Computed values

We ran ωB97M-V/SMD//B3LYP-D4 on the breaking of the Si-Ge bond in a cluster model of SiGe, SiH2(GeH3)-GeH3, on reaction with NH2O⁻ in the aqueous phase (associative pathway, 3 additional explicit waters, etchant concentration 1 mol/L) (remark: this method missed its lab check; no saddle was found, so a constrained structure stands in for it) and found that its ΔE‡_el (separated reactants → TS1, Si-O bond formation) is -22.1 kJ/mol.
When Si–O bond cleavage by aqueous HF2⁻ at SiF2-O in the SiF2O(SiH2O) ring (a cluster model of strained SiO2) (associative pathway, 3 additional explicit waters, etchant concentration 1 mol/L) is calculated with ωB97M-V/SMD//B3LYP-D4 (remark: this method missed its lab check; no saddle was found, so a constrained structure stands in for it), the ΔE‡_el (separated reactants → TS1, Si-O bond formation) is -25.2 kJ/mol.